Computed values

When Yb4Mg3H14 (#189) is calculated with DFT-r2SCAN, the heat of formation is -0.52 eV per atom.

When MnIr4CuGa2 (#123) is calculated with DFT-r2SCAN, the heat of formation is -0.35 eV per atom.

We ran r2SCAN+rVV10 on C19H15FO2 (#2) and found that its heat of formation is -0.18 eV per atom.

We ran r2SCAN+rVV10 on Rb3CeSc2S6 (#12) and found that its heat of formation is -2.04 eV per atom.

We ran DFT-r2SCAN on Mg15In4Al (#123) and found that its heat of formation is -0.08 eV per atom.

When LaTa2O6 (#12) is calculated with DFT-r2SCAN, the heat of formation is -3.24 eV per atom.

We ran DFT-r2SCAN on Co2WGa (#123) and found that its heat of formation is -0.05 eV per atom.

We ran r2SCAN+rVV10 on HgC12N6H8Cl2 (#2) and found that its heat of formation is 0.05 eV per atom.

We ran r2SCAN+rVV10 on Tl3Sc3PaSe8 (#166) and found that its heat of formation is -1.47 eV per atom.

When Rb2U3NpO12 (#12) is calculated with r2SCAN+U, the heat of formation is -3.10 eV per atom.

We ran DFT-r2SCAN on BaPdSn2Si (#107) and found that its heat of formation is -0.59 eV per atom.

We ran r2SCAN+rVV10 on C9H10Cl2CuN2 (P-1) and found that its heat of formation is -0.10 eV per atom.